Simulation summary

formula	space group	case	functional	result
CoLi$_2$S$_4$Sn	Pc, No. 7	temperature: 300 K	DFT (r2SCAN)	wavenumber below which vibrational modes carry 50% of the heat current 42 cm⁻¹; wavenumber below which vibrational modes carry 90% of the heat current 101 cm⁻¹
Sm2TiO5	Pnma	at 600 K	DFT (r2SCAN)	lattice thermal conductivity κ$_L$ of an individual 100 nm crystallite along the a axis 2.0 W/(m K); κ$_L$ along b in a single 100 nm grain 3.8 W/(m K); lattice thermal conductivity κ$_L$ of an individual 100 nm crystallite along the c axis 2.1 W/(m K)